Hg3STe2 [C2], C2 order with 48% unlike pairs by MACE-MPA-0 (machine-learned potential) => volume per atom 32.2 Å³/atom
Zr2Te [P6_3/mmc], on the lattice of Ti2Te by DFT-PBEsol => elastic stiffness constant C33 330.5 GPa, elastic stiffness constant C44 69.16 GPa, Poisson's ratio (Voigt–Reuss–Hill average) 0.385, speed of sound (longitudinal, polycrystalline) 5.430 km s⁻¹, transverse acoustic velocity vT in polycrystalline form 2.349 km s⁻¹, θD from the mean sound velocity 293.9 K
Hg4STe3 [P-43m], +0.75% biaxial strain in the (001) plane by GAM => volume per atom 36.7 Å³/atom
Nb2MoWPt2Al10 [Fmm2] by WC => D(E) averaged from about 0.4 eV below to about 0.4 eV above EF 0.451 states/eV per atom
Mn3Ni5 [Cmmm] by DFT-PBEsol => formation energy from the elements -0.01 eV atom⁻¹
Na2ZnSiSe4 [I-42m] by DFT-HSE06 => optical absorption threshold at 10 per micron 3.883 eV, R(589 nm) 15.00 %, n(589 nm) 2.264, k (589 nm) 0.000, n(193 nm) 2.089, k (193 nm) 1.181
BaCaMnO4 [I4mm] by MACE-MPA-0 (machine-learned potential) => volume per atom 14.1 Å³/atom
C3H7NO2Se [P2_12_12_1] by r2SCAN+D3(BJ) => calculated Eg (direct) 4.727 eV